Cd2 S1 Se1 (Pmm2), neutral vacant selenium site (site 1 of 3), supercell size: 32 atoms, reference: pure elements by PET-OMat-S (machine-learned potential) => E_form 2.55 eV